First-principles data

monolayer Bi2Se3 on Td-WTe2 by r²SCAN+rVV10 with HSE06 band edges (remark: this method failed a lab check: a barrier's change between two contacts, against spectra) => p-type Schottky barrier height 1.40 eV
4H-SiC/amorphous Ti0.5Zr0.5O1.45N0.36 interface by r²SCAN with hybrid band edges (remark: a learned potential made the glass) => valence band lineup (4H-SiC measured from Ti0.5Zr0.5O1.45N0.36) 1.10 eV
Ir3Mo gate electrode on amorphous HfSiO4 by r²SCAN with HSE06 band edges (remark: a learned potential made the glass; doubtful) => p-type Schottky barrier height 4.15 eV
ScTa gate electrode on amorphous HfO2 by r²SCAN with HSE06 band edges (remark: a learned potential made the glass; doubtful) => p-type Schottky barrier height 4.58 eV
WZr gate electrode on amorphous HfSiO4 by r²SCAN with HSE06 band edges (remark: a learned potential made the glass; doubtful) => p-type Schottky barrier height 4.87 eV
Sc3Zn gate electrode on amorphous ZrO2 by r²SCAN with HSE06 band edges (remark: a learned potential made the glass; doubtful) => p-type Schottky barrier height 4.33 eV
PtGe2(010) (Pnnm) contact on Pb2ZrTiO6(110) (I4mm) [perovskite (100)] by r²SCAN+rVV10 with HSE06 band edges (remark: this method failed a lab check: a barrier's change between two metals on one substrate) => p-type Schottky barrier height 2.89 eV
Hf3Mo on amorphous ZrO2 by r²SCAN with HSE06 band edges (remark: a learned potential made the glass; doubtful) => p-type Schottky barrier height 4.25 eV
IrW gate electrode on amorphous SiO2 by r²SCAN with HSE06 band edges (remark: a learned potential made the glass; doubtful) => p-type Schottky barrier height 4.88 eV
Ni3Zr gate electrode on amorphous SiO2 by r²SCAN with HSE06 band edges (remark: a learned potential made the glass; doubtful) => p-type Schottky barrier height 5.29 eV
Os3Ta gate electrode on amorphous Al2O3 by r²SCAN with HSE06 band edges (remark: a learned potential made the glass; doubtful) => p-type Schottky barrier height 3.89 eV
4H-SiC/amorphous Y0.9Mg0.1O1.45 interface by r²SCAN with hybrid band edges (remark: a learned potential made the glass) => valence band lineup (4H-SiC measured from Y0.9Mg0.1O1.45) 2.51 eV
Pt(100) (Fm-3m) contact on PbSe(100) (Fm-3m) by r²SCAN+rVV10 with HSE06 band edges (remark: this method failed a lab check: a barrier's change between two metals on one substrate) => p-type Schottky barrier height 0.456 eV
GaN/amorphous La0.8Ti0.2O1.6 interface by r²SCAN with hybrid band edges (remark: a learned potential made the glass) => valence band lineup (GaN measured from La0.8Ti0.2O1.6) 0.466 eV
Pd3In gate electrode on amorphous SiO2 by r²SCAN with HSE06 band edges (remark: a learned potential made the glass; doubtful) => p-type Schottky barrier height 4.74 eV
Al3Sc gate electrode on amorphous HfO2 by r²SCAN with HSE06 band edges (remark: a learned potential made the glass; doubtful) => p-type Schottky barrier height 4.42 eV